Simulation summary

Task: estimate the r2SCAN result for LiSn2F9 [P-3c1].
Answer: K_0 24 GPa

Task: estimate the HSE06 result for Sr9Lu2Bi2Se9 [C2/m].
Answer: calculated energy band gap 1.59 eV

Q: What does r2SCAN+rVV10 give for Mg3W2Mo2N8H2 [P-3m1]?
A: The E_f is -0.97 eV per atom.

Q: What does r2SCAN give for HfTiWGa4 [I-4m2]?
A: The magnetic moment per atom is 0.00 μB per atom.